Task: estimate the LDA result for orthorhombic As₄BaFe₄Rb (Cmmm) (non-spin-polarized) (remark: doubtful: it includes the strain energy of another functional's geometry).
Answer: energy relative to the ferromagnetically initialized state -8.55 meV per Fe atom